transition-state theory on optB88-vdW//r²SCAN+rVV10 predicts that Mo(CO)6 adsorbed on pristine Pt(111) (slab cell with a surface area of 1.07 nm²) (remark: not checked against measurements; a lower, reacted state exists; its electronic state is in doubt) has an activation energy for molecular desorption from the Arrhenius equation at 250 °C of 2.07 eV, a log10 of the rate coefficient for molecular desorption in s⁻¹ at 150 °C of -6.0, a log10 of the rate coefficient for molecular desorption in s⁻¹ at 250 °C of -1.3, a log10 of the rate coefficient for molecular desorption in s⁻¹ at 350 °C of 1.9 and a log10 of the rate coefficient for molecular desorption in s⁻¹ at 450 °C of 4.2.

PBE0-D3(BJ)//ωB97X-D3(BJ) predicts that the reactant complex of the gas-phase reaction Hf(CH3)2Cp2 + SiF(OH)(OSiH3)2 → Hf(OSiF(OSiH3)2)(CH3)2Cp + CpH (singlet; second reactant: a molecular model of a silanol beside a fluoride; surface modeled: silica) (remark: not checked against measurements) has a H(298 K) − ΣH(free reactants, 298 K) of -29.5 kJ mol⁻¹.